First-principles data

Task: estimate the transition-state theory on r2SCAN+rVV10 result for (cyclopentadienyl)tris(dimethylamido)hafnium adsorbed on a full inhibitor layer of hexafluoroacetylacetone (enol) (bound by Hhfac → C5HO2F6* + ½ H2; 2.5 per nm²), less one molecule per cell, on Ru(0001) (clean surface) (surface cell area 1.57 nm²) (remark: not checked against measurements; with estimated vibrations).
Answer: Arrhenius parameter E_a of molecular desorption at 250 °C 2.66 eV, log10 of the attempt frequency for molecular desorption in s⁻¹ at 250 °C 23.9, log10 of the molecular desorption rate constant in s⁻¹ at 150 °C -7.8, log10 of the molecular desorption rate constant in s⁻¹ at 250 °C -1.7 and log10 of the molecular desorption rate constant in s⁻¹ at 350 °C 2.4

Q: What does optB88-vdW//rev-vdW-DF2 give for the elementary step Mo(NH3)(PF3)* → Mo(NH2)(PF3)* + H* on β-Mo2N(001) (Mo/N termination) (remark: the same calculation in rev-vdW-DF2 missed its lab check)?
A: The activation energy from the adsorbed reactant is 0.75 eV.

Q: What does PBEsol ΔSCF on r2SCAN+rVV10 geometries give for a Si atom (in F2Si; bonded to 2 F, and to O and Si of the surface) of reacted SiF2 (inserted into a surface Si-O bond) on SiO2 (amorphous, 4.1 surface OH per nm²) (surface concentration Γ = 0.69 nm⁻²) (remark: its lab check passed, but had no case like this; one small patch, and a learned potential made the glass; the surface is metastable, as it has a lower form; other products may be lower)?
A: The Si 2p3/2 binding energy (referenced to the vacuum level of the adsorbate-free surface, calibrated to one measured line) is 108.33 eV and the E_B(Si 2p3/2) − E_B(substrate Si 2p3/2) is -0.26 eV.

Q: What does ωB97X-D3(BJ) give for gaseous SbF5⁻ (doublet, anion of: antimony pentafluoride)?
A: The shortest centre–ligand Sb–F bond distance is 1.892 Å, the longest center-to-ligand Sb–F distance is 1.963 Å, the smallest F–Sb–F bond angle is 90 degrees and the ∠(F–Sb–F)_max is 180 degrees.

Q: What does RPBE//rev-vdW-DF2 give for NHN_ad → NH_ad + N_ad on TaN(10-11) (ε phase, N termination)?
A: The activation energy from the adsorbed reactant is 0.82 eV.

Task: estimate the r²SCAN result for a Ga atom (bonded to 5 O; 3.77 Å from the defect) at interstitial H (charge -1; as H on metal; nearest metals In at 1.9 Å, In at 2.0 Å, In at 2.2 Å, Zn at 2.9 Å and Ga at 3.2 Å) in non-crystalline In–Ga–Zn oxide with [In]:[Ga]:[Zn] = 2:2:1 (remark: not checked against measurements; a learned potential made the glass; usually not the lowest form at this charge; without the cell's charged background, about 0.2 eV higher per unit of positive charge; with the core hole its sign may differ).
Answer: initial-state gallium 1s core-electron binding energy minus its mean value in the film without defects -0.47 eV and Ga 1s BE shift (initial state only, same atom, defective minus pristine) -0.08 eV

Q: What does B2GP-PLYP-D3(BJ)//ωB97X-D3(BJ) give for gas-phase negative ion formation via e⁻ + IrOBr2 → IrOBr + Br⁻ (remark: not checked against measurements)?
A: The thermochemical threshold at 0 K is -0.64 eV.

Task: estimate the B2GP-PLYP-D3(BJ)//ωB97X-D3(BJ) result for the gas-phase dissociative ionization e⁻ + BMe2(NMe3) → BMe2⁺ + NMe3 + 2 e⁻ (remark: not checked against measurements).
Answer: thermochemical threshold at 0 K 6.99 eV

Q: What does r²SCAN give for substitutional N on the O site in amorphous In-Ga-O (In:Ga = 1:1) (fourfold oxygen site, bonds of 1.89, 1.92 and 2.20 Å to Ga and 2.16 Å to In before defect formation) (remark: a learned potential made the glass; not checked against measurements, and a related check on crystals missed; one site in one model; includes a lasting rearrangement of the glass)?
A: The (+/-) CTL above the VBM is 0.99 eV.

Task: estimate the r²SCAN result for the asymmetric 45.0° grain boundary (4 -4 1)/(-1 -14 10) (Σ99) in fcc Cu.
Answer: V_xs/A 0.28 Å and shortest Cu-Cu contact 2.26 Å

Q: What does CCSD(T)//ωB97X-D3(BJ) give for the gas-phase dissociative electron attachment e⁻ + allyl → CH2CHCH⁻ + H (parent molecule: allyl radical) (remark: not checked against measurements)?
A: The thermochemical threshold at 0 K is 3.81 eV.

Task: estimate the PBE0-D3(BJ)/SMD//B3LYP-D4 with no outer waters result for the aqueous conversion of [In(C2H3N3)(OH)(H2O)4]²⁺ (octahedral, singlet, ligand bound by 1 ring N, protonated at ring N) to [In(C2H2N3)(H2O)6]²⁺ (pentagonal bipyramidal, singlet, ligand bound by 1 ring N) (balanced by liquid water; ligand, in any protonation state: 1,2,3-triazole) (remark: not checked against measurements).
Answer: standard Gibbs energy difference (products − reactants) at 25 °C 29.0 kJ/mol

Q: What does r²SCAN give for an O atom (bonded to 2 In and 1 Ga; 2.98 Å from the defect) at an O vacancy holding one H (charge +1; as H on metal; the missing O was bonded to 2 In and 2 Zn; nearest metals In at 2.2 Å, Zn at 2.3 Å, Zn at 3.2 Å, In at 3.3 Å and Ga at 3.5 Å) in a-InGaZnO4 (low density, 5.24 g/cc) (remark: not checked against measurements; a learned potential made the glass; includes a lasting rearrangement of the glass; without the cell's charged background, about 0.2 eV higher per unit of positive charge; with the core hole its sign may differ)?
A: The initial-state oxygen 1s core-electron binding energy minus its mean value in the film without defects is 0.21 eV and the O 1s BE shift (initial state only, same atom, defective minus pristine) is -0.06 eV.

Task: estimate the LAK on r2SCAN geometries result for an O atom (bonded to 4 In at 2.17 to 2.47 Å) in amorphous oxide of In and Ga in the atomic ratio 2:1 (defect-free quenched configuration #1) (remark: such values missed their lab check; a learned potential made the glass).
Answer: nuclear quadrupole coupling constant C_Q of ¹⁷O -1.94 MHz

Q: What does CCSD(T)//ωB97X-D3(BJ) give for the gas-phase electron-impact dissociative ionization CF2ClCF2Cl + e⁻ → Cl⁺ + CF2ClCF2 + 2e⁻ (parent molecule: 1,2-dichlorotetrafluoroethane)?
A: The thermochemical threshold at 0 K is 16.48 eV.

Q: What does PBEsol give for the Σ5 (310)[001] symmetric tilt coincidence-site-lattice boundary in CsCl-type NiAl with Mg occupying the Ni site (0.78 nm² per solute atom) (remark: not checked against measurements)?
A: The Rice-Wang embrittlement energy per solute atom, signed negative for embrittlers and positive for cohesion enhancers, solute not redistributed after cleavage is -1.59 eV.

Q: What does HSE06 on r2SCAN geometries (VASP) give for Cu occupying an interstitial site at a (3,1)-type single Shockley fault lying in the (0001) plane of CSi [P63mc] (4H polytype, Zhdanov notation read towards the Si face, charge state +1) (remark: not checked against measurements; uncertain by about 0.005 eV from the potential step across the fault)?
A: The ΔE_seg (most stable site in or adjacent to the polar fault vs. the side where the guest is lower in energy, < 0 if bound) is 0.014 eV.

Task: estimate the r2SCAN+rVV10 result for the etch step (*N)2(*NH)Si(NH2) + HF(g) + H2O(g) → (*N)2(*NH)SiF + H2O(g) + NH3(g) (HF replacing NH2, with H2O as the proton's relay) on beta-Si3N4 (0001) surface bearing 6.0 NH2 and 6.0 NH per nm² (1.50 nm² supercell).
Answer: equilibrium length of the newly formed Si-F bond in the optimized product structure 1.61 Å

Task: estimate the ωB97M-V//ωB97X-D3(BJ) result for the gas-phase dissociative ionization e⁻ + Si(O)MeF → SiMeF + O⁺ + 2 e⁻ (remark: not checked against measurements).
Answer: thermochemical threshold at 0 K 19.91 eV

Task: estimate the rev-vdW-DF2 result for Ru(acac)2 adsorbed on Al-terminated RuAl(100) (acac: acetylacetonate).
Answer: net Bader charge of the adsorbate -3.67 e, work function change upon adsorption at one adsorbate per 1.61 nm² 0.15 eV and harmonic ν_max of the adsorbate 3054 1/cm

Q: What does r2SCAN-D4//ωB97X-D3(BJ) give for the gas-phase dissociation GaCl3(NHMe2) → GaCl2(NHMe2) + Cl (remark: not checked against measurements)?
A: The BDE(0 K) is 4.47 eV.

Task: estimate the r2SCAN+rVV10 on r2SCAN geometries result for an interstitial Al atom in organosilicate glass (SiCOH) with one methyl per three Si atoms (ground-state site in each structural model, averaged over models) (remark: not checked against measurements; the glass is a bond-switching model).
Answer: (2+/+) CTL above the VBM 0.71 eV and (+/0) CTL above the VBM 4.52 eV

Q: What does PBEsol + defect scattering theory give for Ru substituting for Ti in Al3Ti [I4/mmm] (tetragonal D0_22-ordered, space group I4/mmm (No. 139)) (remark: not checked against measurements)?
A: The Δρ_0,avg/c in the dilute limit is 33.2 μΩ cm per at.%.

Q: What does RPBE//r2SCAN+rVV10 give for the reaction In(C2H5)* + 2 F* → In vacancy + InF2(C2H5)(g) at a top In atom (originally bonded to 3 O and 3 F) on surface-fluorinated bixbyite In2O3(111) (F coverage: 3.4 atoms/nm²) (1.78 nm² supercell) (remark: not checked against measurements; a state may be metastable)?
A: The desorption energy (E_des) of the etch product is 2.14 eV.

Task: estimate the r2SCAN+rVV10 result for (0001)-oriented wurtzite Al0.67Sc0.33N between shorted (001)-oriented aluminum electrodes (abrupt-interface single-domain slab with 8 cation planes, minority cations forming ordered zigzag chains, film lattice imposed in plane on fcc Al, polarization directed toward higher plane numbers) (remark: not checked against measurements; an electrode reconstructed).
Answer: layer-projected DOS at the Fermi energy, cation layer 1 0.025 per eV per cation, layer-projected DOS at the Fermi energy, cation layer 2 0.0037 per eV per cation, layer-projected DOS at the Fermi energy, cation layer 3 0.00069 per eV per cation, layer-projected DOS at the Fermi energy, cation layer 4 0.00011 per eV per cation, layer-projected DOS at the Fermi energy, cation layer 5 0.00014 per eV per cation and layer-projected DOS at the Fermi energy, cation layer 6 0.00074 per eV per cation

Q: What does LAK on r2SCAN geometries give for an O atom (bonded to 1 In, 1 Ga and 1 Zn; 2.80 Å from the defect) at interstitial H (charge -1; as H on metal; nearest metals Zn at 1.7 Å, In at 2.0 Å, Ga at 2.5 Å, Zn at 3.0 Å and In at 3.1 Å) in non-crystalline In–Ga–Zn oxide with [In]:[Ga]:[Zn] = 4:2:3 (remark: such values missed their lab check; a learned potential made the glass; usually not the lowest form at this charge; includes a lasting rearrangement of the glass)?
A: The nuclear quadrupole coupling constant C_Q of ¹⁷O is 3.54 MHz.

Q: What does transition-state theory on optB88-vdW//r2SCAN+rVV10 give for the reaction [C2H3O2]* + MoOCl4 → Cl* + [C2H3O2]MoOCl3* at a full inhibitor layer of acetic acid (bound by AcOH + OH* → C2H3O2* + H2O; 5.4 per nm²), less one molecule per cell, on a-Al2O3 with an OH site density of 7.2 sites/nm² (1.11 nm² supercell, gas pressure 10 Pa) (remark: not checked against measurements; one patch of a glass that a learned potential made; the reference layer relaxed to a lower form; the slab has a lower form; with estimated vibrations)?
A: The log10 of the surface reaction rate constant relative to the adsorbed state, k in s⁻¹, T = 400 °C is -2.0.

Task: estimate the RPA@PBEsol//r2SCAN+rVV10 result for atomic O adsorbed on amorphous HfO2 with 6.7 OH per nm² (coverage 0.84 per nm²) (remark: not checked against measurements; one small patch, and a learned potential made the glass; a bond of the surface opens).
Answer: electronic adsorption energy ΔE_ads, exothermic negative -2.20 eV

Task: estimate the HISS result for H-decorated In vacancy near the interface of amorphous HfO2 on amorphous In3GaZn2O8 (d_int = 3.2 Å (in a-In3GaZn2O8, from interface #1)) (remark: one site in one model; includes a wider rearrangement of the stack; not checked against measurements).
Answer: hydrogen binding energy (positive when bound, relative to the free atom) for a charge-conserving reaction at q = +1 4.55 eV, hydrogen binding energy (positive when bound, relative to the free atom) for a charge-conserving reaction at q = 0 4.72 eV and E_bind of H (isolated-atom reference, positive = stable against loss of the atom), E_F at mid-gap of amorphous In3GaZn2O8 4.72 eV

Q: What does harmonic transition-state theory on RPBE//rev-vdW-DF2 give for the reaction Ti(N(CH3)2)3(Cp)* → Ti(N(CH3)2)3* + (Cp)* on Al-terminated γ-TiAl(110) (remark: no saddle, and the path may rise further; the reactant is unbound in this method, so this means little)?
A: The base-10 logarithm of the forward reaction rate constant in s⁻¹ at 200 °C is 3.0, the base-10 logarithm of the forward reaction rate constant in s⁻¹ at 300 °C is 4.7 and the base-10 logarithm of the forward reaction rate constant in s⁻¹ at 400 °C is 5.8.

Task: estimate the optB88-vdW//rev-vdW-DF2 result for the decomposition SiCl3* → SiCl2* + Cl* over Ni-terminated δ-Ni2Si(100), indexed with b < a < c (remark: not checked against measurements).
Answer: ΔE_r (each adsorbed species calculated separately) -0.08 eV

Q: What does r2SCAN+rVV10 give for a rearranged form of bare C54-TiSi2(001), after adsorbing 3.8 H per nm² (1.57 nm² supercell)?
A: The broken backbonds per supercell is 0.0.